{"formula": "NiCuSe2", "sg": "P3m1, no. 156", "case": "biaxially strained by +2% in the (0001) plane", "xc": "DFT-LDA", "theoretical energy band gap [eV]": 0.0}
{"formula": "K2NiF4-type VSr2O4", "xc": "r2SCAN meta-GGA", "net spin moment [μB per atom]": 0.1}